Q: What does RPBE ΔSCF on r2SCAN+rVV10 geometries give for a Cl atom (bonded to Ti of the surface) of reacted SiH3Cl (split into SiH3 (on N and Ti) and Cl (on Ti)) on TiN(100) (clean surface) (adsorption density 0.86 nm⁻²) (remark: its lab check passed, but had no case like this; other products may be lower)?
A: The Cl 2p3/2 binding energy (referenced to the Fermi level, calibrated to one measured line) is 198.71 eV.

Task: estimate the PBEsol ΔSCF on r2SCAN+rVV10 geometries result for a Cl atom (bonded to W) of intact adsorbed WCl6 on NiAl(110) (clean surface) (adsorption density 1.08 nm⁻²) (remark: its lab check passed, but had no case like this; partly dissociated, with a bond stretched by over 18%; may be in another magnetic state; at best metastable, as a reacted form is lower; a charge-transfer final state, so the main line may lie higher).
Answer: Cl 2p3/2 binding energy (referenced to the Fermi level, calibrated to one measured line) 197.62 eV

Task: estimate the PBEsol ΔSCF on r2SCAN+rVV10 geometries result for a Cl atom (bonded to C of the surface) of reacted AlCl3 (split into AlCl2 (on O) and CH3Cl (with CH3 from the slab, with no bond to the surface)) on α-cristobalite SiO2(101) with 4.9 OCH3 per nm² (coverage 0.61 per nm²) (remark: its lab check passed, but had no case like this; other products may be lower).
Answer: Cl 2p3/2 core-level binding energy (CLBE, from the surface's pre-adsorption vacuum level, aligned to one measured peak) 204.37 eV

Q: What does PBEsol ΔSCF on r2SCAN+rVV10 geometries give for a Cl atom (bonded to Si, and to Al of the surface; one of 2 alike) of intact adsorbed Si2Cl6 on AlN(10-10) (clean surface) (adsorption density 1.08 nm⁻²) (remark: its lab check passed, but had no case like this; at best metastable, as a reacted form is lower)?
A: The Cl 2p3/2 core-level binding energy (CLBE, from the surface's pre-adsorption vacuum level, aligned to one measured peak) is 206.11 eV.